First-principles data

Crystal & Space group & Functional & Net magnetic moment [μB per atom] \\
\hline
orthorhombic Rh$_3$NiGa$_2$ & Cmmm, orthorhombic & PBEsol & 0.16 \\
tetragonal Cs$_2$MoOF$_5$ & I4mm, tetragonal & HSE06 & 0.11 \\